First-principles data

According to a fit to the RPA's screening (on r²SCAN's bands), ClF6Li3 [Cm] has an inverse screening length of 1.39 Å⁻¹.
According to a fit to the RPA's screening (on r²SCAN's bands), the cesium lanthanum oxide CsLaO2 [P63/mmc] has an inverse screening length of 1.33 Å⁻¹.
At the a fit to the RPA's screening (on r²SCAN's bands) level, the sodium iodide NaI [Fm-3m] shows an inverse screening length of 1.12 Å⁻¹.
According to a fit to the RPA's screening (on r²SCAN's bands), CdGaSbSe [R3m] has an inverse screening length of 1.16 Å⁻¹.
According to a fit to the RPA's screening (on r²SCAN's bands), the lithium calcium antimonide LiCaSb [F-43m] has an inverse screening length of 1.08 Å⁻¹.
At the a fit to the RPA's screening (on r²SCAN's bands) level, F4H2K2Si [Imm2] shows an inverse screening length of 1.43 Å⁻¹.
At the a fit to the RPA's screening (on r²SCAN's bands) level, Cl4Rb2Se [P4/mmm] shows an inverse screening length of 1.21 Å⁻¹.
According to a fit to the RPA's screening (on r²SCAN's bands), the cesium strontium hydride Cs2SrH4 [I4/mmm] has an inverse screening length of 1.14 Å⁻¹.
According to a fit to the RPA's screening (on r²SCAN's bands), Na2CdSnO4 [P2/m] has an inverse screening length of 1.38 Å⁻¹.
According to a fit to the RPA's screening (on r²SCAN's bands), HI2In [Immm] has an inverse screening length of 1.14 Å⁻¹.
At the a fit to the RPA's screening (on r²SCAN's bands) level, the calcium bismuth bromide Ca3BiBr3 [Pm-3m] shows an inverse screening length of 1.14 Å⁻¹.
At the a fit to the RPA's screening (on r²SCAN's bands) level, As2CdSi [Pna21] shows an inverse screening length of 1.20 Å⁻¹.